{"compound": "W4S5Se3", "space_group": "Pm", "system": "Pm-type order, 45% pairs of dissimilar atoms", "method": "GFN1-xTB (tight binding)", "atomic volume [Å³ per atom]": 17.7}
{"compound": "phenacite-type Ge3N4", "method": "DFT-LDA", "atomic volume [Å³ per atom]": 12.5}
{"compound": "Pb2TiSnO6", "space_group": "I4/m", "method": "PET-OMat-S+D3(BJ) (machine-learned potential)", "atomic volume [Å³ per atom]": 13.0}
{"compound": "CoFe", "space_group": "Pmm2", "system": "-3% biaxial strain in the (001) plane, other dimensions held", "method": "MEAM (force field)", "energy difference ΔE with respect to the unstrained lattice [meV atom⁻¹]": 34.86, "mean in-plane normal stress in the tension-positive convention [GPa]": -17.64}
{"compound": "Sn2CGe", "space_group": "R3m", "system": "(0001) biaxial strain, ε = +0.75%", "method": "DFT (PBE)", "remark": "doubtful", "average Fermi velocity [10⁵ m/s]": 4.385}
{"compound": "GaS", "system": "freestanding sheet", "method": "DFT-LDA", "average in-plane Young's modulus of the sheet [N/m]": 90.30}
{"compound": "FeRu", "space_group": "P4/mmm", "system": "+0.5% uniaxial strain parallel to [100]", "method": "r2SCAN+rVV10", "remark": "doubtful", "atomic volume [Å³ per atom]": 11.8}
{"compound": "PbHfO3", "space_group": "P4mm", "system": "in the PbTiO3 lattice", "method": "DFT (PBEsol)", "remark": "without LO-TO splitting", "top zone-centre optical mode [cm⁻¹]": 737}